Simulation summary

According to r2SCAN meta-GGA, beryllium aluminum hydride (BeAlH5) (C2/c, monoclinic) has a formation energy of -0.06 eV per atom.